{"formula": "Zn₂SrK₂Se₂S₂", "sg": "Cm, no. 8", "xc": "HSE03", "remark": "doubtful: it includes the strain energy of another functional's geometry", "excess enthalpy over a mechanical mixture of C2/m K₂SrZn₂S₄ and C2/m K₂SrZn₂Se₄ [meV atom⁻¹]": 4.474}